Computed values

Be2Mg2SeTe3 [P-4m2, No. 115], on the lattice of Be2Mg2STe3 by DFT-r2SCAN => minimum optical phonon frequency ω_min at the Γ point (imaginary modes negative) 34.62 cm⁻¹
TiNbVW [F-43m, No. 216] by MACE-MPA-0 (machine-learned potential) => minimum optical phonon frequency ω_min at the Γ point (imaginary modes negative) 151.2 cm⁻¹
ZrVSe3Te [P3m1, No. 156] by rVV10 => minimum optical phonon frequency ω_min at the Γ point (imaginary modes negative) 26.04 cm⁻¹
MgZn3Se2Te2 [P3m1, No. 156], -3.6% biaxial strain in the (0001) plane, other dimensions held by DFT-PBEsol => minimum optical phonon frequency ω_min at the Γ point (imaginary modes negative) 19.21 cm⁻¹
MgPbTi2O6 [Pmm2] by MACE-MPA-0 (machine-learned potential) => minimum optical phonon frequency ω_min at the Γ point (imaginary modes negative) 68.20 cm⁻¹
Ga2MoWO8F2 [P-4m2], -1.6% uniaxial strain along [100] by DFT-HSE06 => minimum optical phonon frequency ω_min at the Γ point (imaginary modes negative) -63.26 cm⁻¹
Zr2ZnGe [P4/mmm, No. 123] by MACE-MPA-0 (machine-learned potential) => minimum optical phonon frequency ω_min at the Γ point (imaginary modes negative) 93.15 cm⁻¹
Rb4AuCl3 [Cmmm, No. 65], on the lattice of Rb4AuBr3 by DFT-r2SCAN => minimum optical phonon frequency ω_min at the Γ point (imaginary modes negative) 33.16 cm⁻¹, one-third of the trace of the high-frequency dielectric tensor 2.427, directionally averaged long-wavelength refractive index 1.558